With r2SCAN+rVV10, we obtain for antipolar o-HfO$_{2}$ (Pbca) with 6.25% of cation sites occupied by La and 6.25% by Nb (stress-free, Hf$_{28}$La$_{2}$Nb$_{2}$O$_{64}$ SQS supercell, one configuration) a volume per cation site of 33.50 Å³. With r2SCAN ΔSCF on r2SCAN+rVV10 geometries, we obtain for a C atom (bonded to H and 2 C; one of 5 alike) of intact adsorbed PhSH on Ru(0001) slab with an ordered (2×2) overlayer of O adatoms in threefold hcp positions (¼ monolayer) (adsorbed at a surface density of 0.99 × 10¹⁴ per cm²) (remark: not checked against measurements; at best metastable, as a reacted form is lower) a core-level C 1s binding-energy shift (relative to C bonded to H and 2 C in gaseous PhSH, 1.39 and 1.39 Å from its heavy neighbours, after adding the adsorbate-free surface's work function) of -0.78 eV, an initial-state part of the C 1s shift (relative to C bonded to H and 2 C in gaseous PhSH, 1.39 and 1.39 Å from its heavy neighbours, after adding the adsorbate-free surface's work function) of 1.00 eV and a final-state (screening) part of the C 1s shift (relative to C bonded to H and 2 C in gaseous PhSH, 1.39 and 1.39 Å from its heavy neighbours, after adding the adsorbate-free surface's work function) of -1.78 eV. With LAK on r2SCAN geometries, we obtain for an In atom (bonded to 5 O; 3.52 Å from the defect) at an O vacancy holding one H (charge -1; as H on metal; the missing O was bonded to 1 In, 1 Ga and 1 Zn; nearest metals Ga at 1.6 Å, In at 2.2 Å, Zn at 2.9 Å, In at 3.3 Å and In at 3.5 Å) in amorphous 5:1:6 indium-gallium-zinc oxide (remark: such values missed their lab check, which had only other elements; a learned potential made the glass; it may ionize in a larger cell; metals trap two of the electrons, and in HSE06 such forms are almost never as stable as charge +1) a quadrupole coupling C_Q of ¹¹⁵In of -215 MHz. Calculations on a surface Mo atom (bonded to H, O and 10 Mo, and to S of the adsorbate; 1.1 Å below the adsorbate-free surface's top heavy atom) beside reacted BuSH (split into C4H9S (on Mo) and H (on Mo)) on Mo(110), with half a layer of O in threefold hollows (2×1) (coverage 0.89 per nm²) with r2SCAN+rVV10 (remark: other products may be lower) yield a bond length Mo-H of 1.84 Å, a bond length Mo-O of 2.13 Å, a shortest bond length Mo-Mo of 2.65 Å, a longest bond length Mo-Mo of 3.25 Å and a bond length Mo-S (to the adsorbate) of 2.43 Å. Calculations on a vacuum-separated HfO$_{2}$ (011) slab containing 8 cation planes and constructed from the non-centrosymmetric orthorhombic structure (space group Pca2_1) (c as the polar axis, biaxial strain of -3%, OH⁻/H⁺ adsorbed on the positive/negative polar surfaces, 1 each per 35 Å²) with r2SCAN+rVV10 (remark: not checked against measurements; it may have no barrier to the lower form; only metastable) yield a mean bond length of O bound to 2 cations (at the polarization's negative face) of 2.04 Å, a mean Bader charge of O bound to 2 cations (at the polarization's negative face) of -1.30 e, a mean bond length of O bound to 3 cations (at the polarization's negative face) of 2.09 Å, a mean Bader charge of O bound to 3 cations (at the polarization's negative face) of -1.30 e, a mean bond length of OH bound to 2 cations (at the polarization's negative face) of 2.18 Å and a mean Bader charge of OH bound to 2 cations (at the polarization's negative face) of -0.71 e. Calculations on the aqueous equilibrium [Ga(H2O)6]³⁺ + C4H2O4²⁻ ⇌ [Ga(C4H2O4)(H2O)4]⁺ + 2 H2O (ligand, in any protonation state: maleate) with PBE0-D3(BJ)/SMD//B3LYP-D4 with no outer waters (remark: the same calculation in ωB97M-V/SMD missed its lab check; the method's mean absolute error on like measurements is 8.8 log units) yield a log10 of the binding constant at 25 °C of 21.7. Calculations on V$_{\mathrm{Ga}}$ in zincblende AsGa (#216) (charge -1, spin 1, about C3v symmetry, nucleus: Ga with 4 As at 2.46 to 2.48 Å, 2.46 Å from the atom with the most spin, mean of 6 alike) with DD-PBE0 on HSE06 geometries (remark: probably depends on the cell's size; the isotropic part lacks core polarization) yield an isotropic ⁶⁹Ga hyperfine coupling a of -4.65 MHz and an axial ⁶⁹Ga hyperfine coupling b (A∥ = a + 2b) of 3.62 MHz. With transition-state theory on r2SCAN+rVV10 (no better than guessing on published processes), we obtain for the initial uptake of bis(2,4-dimethylpentadienyl)ruthenium after the inhibitor acetylacetone (enol) (100 Pa; a layer with a one-molecule gap in each cell wherever it stays) on bare Ru(0001) versus amorphous Si$_{3}$N$_{4}$ with 4.3 NH$_{2}$ and 4.3 NH per nm² (at 10 Pa precursor) (remark: this method missed its lab check on sticking probabilities; first steps on ideal surfaces, not a film's selectivity; one patch of a glass that a learned potential made; the slab has a lower form; this approach missed its lab check on selectivity; uptake on Ru(0001) may be too high) a log10 of the uptake rate on Ru(0001) over that on Si3N4 (150 °C) of 13.1, a log10 of the uptake rate on Ru(0001) over that on Si3N4 (250 °C) of 9.1 and a log10 of the uptake rate on Ru(0001) over that on Si3N4 (350 °C) of 6.6. With DFT-HSE06, we obtain for O$_{\mathrm{i}}$ in hexagonal GaN (ground-state configuration in each charge state) (remark: not checked against measurements) a relaxation volume (charge -2, Fermi level at the valence band top) of 10.7 Å³, a relaxation volume (charge -2, Fermi level at the conduction band bottom) of -1.5 Å³, a slope of the formation energy with tensile biaxial strain in the (001) plane (charge -2, Fermi level at the valence band top) of -139 meV/% and a slope of the formation energy with tensile strain under uniaxial stress along [100] (charge -2, Fermi level at the valence band top) of -47 meV/%. Calculations on monoclinic HfO$_{2}$, space group P21/c, with Ti substituted on 9.38% of the cation sublattice (stress-free, Hf$_{29}$Ti$_{3}$O$_{64}$ SQS supercell, one configuration) with DFT-HSE06 (remark: not checked against measurements) yield a theoretical band gap (counting any defect levels) of 4.69 eV. Calculations on gaseous TiCl4(SMe2) (name: tetrachloro(dimethyl sulfide)titanium) with ωB97M-V without VV10//ωB97X-D3(BJ) yield a dipole moment of 5.15 D. With DFT-r2SCAN, we obtain for P42/nmc-phase ZrO$_{2}$ whose cation sites are 3.12% Mg and whose O sites are 1.56% vacant, the vacancies compensating the dopant (polar-phase (001) in-plane lattice, ε$_{∥}$ = -2%, this phase in its lowest-energy epitaxial orientation, single quasirandom Zr$_{31}$MgO$_{63}$ supercell) (remark: the same calculation in r2SCAN+rVV10 missed its lab check) an energy relative to the polar Pca21 film of 13.1 meV per formula unit. Calculations on wurtzite AlN with Ca on 8.33% of the cation sites and Hf on 8.33% of the cation sites (stress-free, one quasi-random Al40Ca4Hf4N48 cell) with DFT (LDA) (remark: the same calculation in HSE06 missed its lab check) yield a theoretical band gap (counting any defect levels) of 2.46 eV. Calculations on LaOs$_{2}$Si$_{2}$ (#139) (orientation-averaged, single crystal, diffuse surface scattering (p = 0)) with r2SCAN + SOC + a Boltzmann size-effect model (remark: not checked against measurements; its bulk resistivity comes from a calculation that missed its lab check) yield a square-wire resistivity at 295 K (5 nm wide) of 61.5 μΩ cm, a square-wire resistivity at 295 K (10 nm wide) of 42.4 μΩ cm, a square-wire resistivity at 295 K (20 nm wide) of 32.9 μΩ cm and a square-wire resistivity at 295 K (50 nm wide) of 27.5 μΩ cm. With ωB97M(2)//PBE0-D3(BJ), we obtain for the gas-phase reaction Ba(Me-amd)2 + H2O → Ba(OH)(Me-amd) + HMe-amd (Me-amd: N,N'-dimethylacetamidinato) (remark: not checked against measurements) a reaction enthalpy at 298 K of 14.1 kJ/mol. Calculations on polar orthorhombic (Pca21) ZrO$_{2}$ with Gd on 6.25% of the cation sites and compensating vacancies on 1.56% of the O sites ((001) film with ε$_{xx}$ = ε$_{yy}$ = -1% in the film plane, one Zr$_{30}$Gd$_{2}$O$_{63}$ SQS supercell, homogeneous reversal, former spacer layers carrying the polarization afterwards and former polar layers acting as spacers) with DFT (LDA) (remark: not checked against measurements) yield a switching barrier of 19.6 meV per formula unit, an energy of the reversed state relative to the start, with the dopants left in place of 12.7 meV per formula unit and a spontaneous polarization (half the charge switched along c) of 50.0 μC/cm². With transition-state theory on CCSD(T)//PBE0-D3(BJ), we obtain for the gas-phase reaction AlMeCl2 + H2O → AlCl2(OH) + CH4 (remark: not checked against measurements; the reactants first form a complex; the barrier from the reactants' complex may be much higher) a log10 of the rate per molecule in s⁻¹ under 100 Pa of the co-reactant (200 °C) of 2.9, a log10 of the rate per molecule in s⁻¹ under 100 Pa of the co-reactant (300 °C) of 2.8 and a log10 of the rate per molecule in s⁻¹ under 100 Pa of the co-reactant (400 °C) of 2.8. With DFT-PBEsol, we obtain for V$_{\mathrm{Mo}}$ in Al$_{8}$Mo$_{3}$ (#12) (beta = 101°) (remark: the same calculation in r2SCAN missed its lab check on diffusion in compounds; a lower path may exist) a migration barrier (along b) of 3.64 eV, an activation energy of diffusion, formation plus migration (along b, stoichiometric crystal at 300 °C) of 5.29 eV, a migration barrier counted from the lowest metastable state on its path (along b) of 3.29 eV, a migration barrier (along c) of 4.22 eV and an activation energy of diffusion, formation plus migration (along c, stoichiometric crystal at 300 °C) of 5.87 eV. With transition-state theory on optB88-vdW//r2SCAN+rVV10, we obtain for butylsilane adsorbed on methylated amorphous SiO$_{2}$ with 2.8 Si-CH$_{3}$/nm² and 1.4 OH/nm² (model of SiOCH) (in-plane cell area 1.45 nm², pressure of the gas 10 Pa) (remark: not checked against measurements; one patch of a glass that a learned potential made; the slab may have a lower form) a log10 of the equilibrium fractional coverage by the intact molecule, ignoring reactions (250 °C) of -6.0. With r2SCAN+rVV10, we obtain for F_Se defect in a free-standing 2H-MoSe$_{2}$ monolayer (remark: not checked against measurements) a formation energy when neutral (from F2 gas and solid Se) of -0.86 eV. With r2SCAN + harmonic transition-state theory, we obtain for a regular Si-O bond near the interface of nitrided SiO2 on 4H-SiC(11-20) (0.7 Å into the amorphous SiO2 from interface 1, total charge 0, reaction: Si-O + H2O → Si-OH + H-O) (remark: one path at one site in one model; may include a change elsewhere in the stack; only H's modes are counted; no tunnelling; not checked against measurements) a kinetic isotope effect on the forward rate, hydrogen over deuterium (at 125 °C) of 3.9, a kinetic isotope effect on the forward rate, hydrogen over deuterium (at 400 °C) of 2.5, a kinetic isotope effect on the reverse rate, hydrogen over deuterium (at 125 °C) of 3.4 and a kinetic isotope effect on the reverse rate, hydrogen over deuterium (at 400 °C) of 2.3. With r2SCAN+rVV10, we obtain for a surface C atom (bonded to 4 C; 1.7 Å below the surface's top heavy atom; one of 8 alike) of bare diamond(100), with symmetric dimers (2×1) a shortest bond length C-C of 1.51 Å and a longest bond length C-C of 1.59 Å. Calculations on AlI adsorbed on the (110) facet of Al$_{3}$Ti with Al as the terminating layer with RPBE//rev-vdW-DF2 (remark: the same calculation in rev-vdW-DF2 missed its lab check) yield an adsorption energy (negative if bound) of -1.85 eV and a formation energy (against Al(s), HI(g) and H2(g)) of -1.44 eV. Calculations on a single H atom bound to the Al/Ni-terminated NiAl(110) slab already bearing 8.5 O adatoms per nm² (surface cell area 0.94 nm²) with rev-vdW-DF2 yield a net Bader charge on the adsorbate of -0.48 e, a work function change on adsorption of 0.03 eV and a highest harmonic wavenumber of the adsorbate of 1289 cm-1. With DFT-HSE06, we obtain for Al on Ti's site in anatase TiO2 (I41/amd) (charge 0, spin 1/2, about Cs symmetry, nucleus: O with 2 Ti at 1.88 to 2.00 Å and 1 Al at 1.89 Å, 2.65 Å from the atom with the most spin, mean of 2 alike) (remark: a lower, rearranged state exists) a principal ¹⁷O hyperfine value (smallest in size) of -2.62 MHz, a principal ¹⁷O hyperfine value (middle in size) of -2.78 MHz, a principal ¹⁷O hyperfine value (largest in size) of -20.8 MHz and a core-polarization part of the isotropic ¹⁷O hyperfine coupling of 4.89 MHz. Calculations on Sb$_{\mathrm{C}}$ in 3C-CSi (q = +1) with DFT-HSE06 yield a distance from Sb to Si (the 4 nearest Si) of 2.29 Å and a stretching force constant between Sb and Si (the 4 nearest Si) of 18.9 eV/Å². Calculations on interstitial Ag in β-Ga2O3 (C2/m) with r2SCAN with HSE06 band edges (remark: a lower state may be missing; less sure for a partly filled d or f shell; an unsure finite-size correction; the host's gap may be too narrow) yield a transition level above valence band (+3/+2) of 0.84 eV and a transition level below conduction band (+3/+2) of 3.35 eV. With HSE06 on r2SCAN geometries, we obtain for an In atom (bonded to 6 O; 3.74 Å from the defect) at an O vacancy holding two H (charge +2; as one H on metal and a hydroxyl; the missing O was bonded to 2 In, 1 Ga and 1 Zn; nearest metals In at 2.0 Å, In at 2.2 Å, Ga at 2.2 Å, Zn at 2.9 Å and Ga at 3.4 Å) in amorphous 3:1:2 indium-gallium-zinc oxide (remark: such values missed their lab check, which had only other elements; a learned potential made the glass) a quadrupole coupling C_Q of ¹¹⁵In of 264 MHz. With DD-PBE0 on HSE06 geometries, we obtain for C on O's site next to a vacancy of O in alpha-Al2O3 (R-3c) (charge -1, spin 1/2, about C1 symmetry, nucleus: Al with 5 O at 1.89 to 2.08 Å and 1 C at 1.91 Å, 5.68 Å from the atom with the most spin) (remark: the isotropic part lacks core polarization) an isotropic ²⁷Al hyperfine coupling a of 109 MHz and an axial ²⁷Al hyperfine coupling b (A∥ = a + 2b) of 5.86 MHz. Calculations on an isolated pair of neutral Be and As atoms (lowest electronic state found, spin-unrestricted) with scalar-relativistic r2SCAN yield a net number of unpaired spins (0.8 Å apart) of 1, a net number of unpaired spins (0.9 Å apart) of 1, a net number of unpaired spins (1 Å apart) of 1, a net number of unpaired spins (1.1 Å apart) of 1, a net number of unpaired spins (1.2 Å apart) of 1 and a net number of unpaired spins (1.3 Å apart) of 1. Calculations on the gas-phase dissociative electron attachment e⁻ + GaMe2(NMe3) → GaMe(NMe3) + CH3⁻ with B2GP-PLYP-D3(BJ)//ωB97X-D3(BJ) (remark: not checked against measurements) yield a thermochemical threshold energy at 0 K of 1.71 eV. Calculations on copper interstitial in amorphous Al$_{2}$SiO$_{5}$ (q = +2, E$_{F}$ = E$_{g}$/2 above the VBM, average of the lowest-energy sites of all cells) with DD-PBE0 on r2SCAN geometries (remark: not checked against measurements; a learned potential made the glass) yield a solution energy (against a free Cu atom) of -1.69 eV.